DFT results

We ran r2SCAN+SOC on NaBaPdH3 (space group P63/mmc) and found that its S (undoped, τ ∝ 1/DOS, 900 K) is -114 uV/K.